Compound  Case  Functional  Remark  Peak cross-section of the O K-edge absorption (1st of 2 peaks) [Mb]  Peak cross-section of the O K-edge absorption (2nd of 2 peaks) [Mb]
amorphous InGaZnO4 (cooled at 3 K/ps)  O atom (neighbours Zn at 2.14 Å (which has 4 O), In at 2.28 Å (6 O), In at 2.30 Å (6 O), In at 2.33 Å (6 O), In at 2.42 Å (6 O)), defect-free, quenched sample 4, 1 eV broadening, energy scale calibrated to ZnO's measured peak  r2SCAN with half a core hole  not checked against measurements; a learned potential made the glass  1.42  0.80